Within DFT-r2SCAN, monoclinic Hf3 Nb2 Sb3 (#12) (remark: 40% if the elements aren't told apart) is found to have a Wulff area ratio A_{hkl}/A_total for the dominant form of 20 %.
orthorhombic As4 Sc5 Se1 (#71) was studied in r²SCAN+rVV10 (remark: 97% if the elements aren't told apart), where its Wulff area ratio A_{hkl}/A_total for the dominant form equals 63 %.
Within DFT-r2SCAN, hexagonal S2 Ta1 (#194) (face: (0 0 1)) is found to have a Wulff area ratio A_{hkl}/A_total for the dominant form of 89 %, a Wulff shape elongation of 1 and a {0001} Wulff area fraction of 89 %.
cubic As1 B3 O6 (#205) was studied in DFT-r2SCAN (remark: with most of the surface rearranged), where its Wulff area ratio A_{hkl}/A_total for the dominant form equals 100 %, its Wulff shape flatness equals 1, its Wulff shape elongation equals 1 and its particle sphericity from the Wulff construction equals 0.90.
NaHf4Sn2B6 (P-3m1) was studied in DFT-r2SCAN, where its Wulff area ratio A_{hkl}/A_total for the dominant form equals 53 %, its Wulff shape elongation equals 1 and its particle sphericity from the Wulff construction equals 0.80.
trigonal Cs1 Lu1 N6 Y2 Zr2 (#164) was studied in DFT-PBEsol, where its Wulff area ratio A_{hkl}/A_total for the dominant form equals 73 %, its Wulff shape elongation equals 1, its particle sphericity from the Wulff construction equals 0.56 and its formation energy of a 5-nanometer particle equals -1.515 eV/atom.
Within DFT-r2SCAN, triclinic Cs3 La4 O21 Pb1 Ta5 (#1) (remark: with most of the surface rearranged) is found to have a Wulff area ratio A_{hkl}/A_total for the dominant form of 45 %.
Within DFT-r2SCAN, monoclinic Ba2 Cs1 O6 Re1 (#14) is found to have a Wulff area ratio A_{hkl}/A_total for the dominant form of 33 %, a Wulff shape flatness of 1.1 and a Wulff shape elongation of 1.08.
Within r²SCAN+rVV10, rhombohedral In3 Se4 (#166) is found to have a Wulff area ratio A_{hkl}/A_total for the dominant form of 61 % and a Wulff shape elongation of 1.
Within r²SCAN+rVV10, tetragonal Na2 S6 Zn5 (#115) is found to have a Wulff area ratio A_{hkl}/A_total for the dominant form of 44 %, a Wulff shape flatness of 1.77, a Wulff shape elongation of 1 and a formation energy of a 5-nanometer particle of -0.927 eV/atom.
La6InHf10Se6S20 (C2/m) was studied in DFT-r2SCAN, where its Wulff area ratio A_{hkl}/A_total for the dominant form equals 86 %, its Wulff shape flatness equals 10.20 and its Wulff shape elongation equals 1.18.
Within DFT-r2SCAN, tetragonal Hg1 O1 Te2 Ti2 (#123) is found to have a Wulff area ratio A_{hkl}/A_total for the dominant form of 75 %, a Wulff shape flatness of 6.75, a Wulff shape elongation of 1 and a formation energy of a 5-nanometer particle of -1.299 eV/atom.
Rb4Na2Li2SrCa7I24 (P1) was studied in r²SCAN+rVV10 (remark: with most of the surface rearranged), where its Wulff area ratio A_{hkl}/A_total for the dominant form equals 57 %.
Within DFT-r2SCAN, monoclinic C6 Ti1 V5 (#12) (remark: 100% if the elements aren't told apart) is found to have a Wulff area ratio A_{hkl}/A_total for the dominant form of 67 %.
Within r²SCAN+rVV10, hexagonal B12 Mg2 Na1 Nb3 Tb2 (#187) is found to have a Wulff area ratio A_{hkl}/A_total for the dominant form of 62 %, a Wulff shape elongation of 1 and a formation energy of a 5-nanometer particle of -0.455 eV/atom.
Within DFT-r2SCAN, trigonal K1 N9 O2 Zr10 (#164) is found to have a Wulff area ratio A_{hkl}/A_total for the dominant form of 57 %, a formation energy of a 5-nanometer particle of -1.943 eV/atom and a particle sphericity from the Wulff construction of 0.75.
orthorhombic Ni1 P20 Si10 W5 (#36) was studied in r²SCAN+rVV10, where its Wulff area ratio A_{hkl}/A_total for the dominant form equals 70 % and its Wulff shape elongation equals 1.03.
Within DFT-r2SCAN, orthorhombic Cs1 N18 Sc2 Si6 W6 (#38) (remark: with most of the surface rearranged) is found to have a Wulff area ratio A_{hkl}/A_total for the dominant form of 92 %.
Within DFT-r2SCAN, orthorhombic Ca1 O5 Rb1 Re1 (#63) is found to have a Wulff area ratio A_{hkl}/A_total for the dominant form of 74 %, a Wulff shape flatness of 6.65, a Wulff shape elongation of 1 and a formation energy of a 5-nanometer particle of -2.293 eV/atom.
Within r²SCAN+rVV10, rhombohedral Br2 C16 Ca3 (#166) is found to have a Wulff area ratio A_{hkl}/A_total for the dominant form of 72 % and a Wulff shape elongation of 1.
Within r²SCAN+D4, Ge3I4Br2 (P-3m1) is found to have a Wulff area ratio A_{hkl}/A_total for the dominant form of 39 %, a Wulff shape flatness of 1.62, a Wulff shape elongation of 1, a particle sphericity from the Wulff construction of 0.89 and a formation energy of a 5-nanometer particle of -0.345 eV/atom.
Within DFT-r2SCAN, monoclinic In1 S7 Sc6 Se2 (#12) is found to have a Wulff area ratio A_{hkl}/A_total for the dominant form of 77 %, a Wulff shape flatness of 7.19, a Wulff shape elongation of 1.01 and a formation energy of a 5-nanometer particle of -1.876 eV/atom.
Within DFT-r2SCAN, triclinic Ca3 N26 (#2) (remark: with most of the surface rearranged) is found to have a Wulff area ratio A_{hkl}/A_total for the dominant form of 50 % and a formation energy of a 5-nanometer particle of -0.145 eV/atom.
Within r²SCAN+rVV10, triclinic As6 Cs2 Te1 (#1) is found to have a Wulff area ratio A_{hkl}/A_total for the dominant form of 17 %, a Wulff shape flatness of 1.05, a Wulff shape elongation of 1.05 and a particle sphericity from the Wulff construction of 0.94.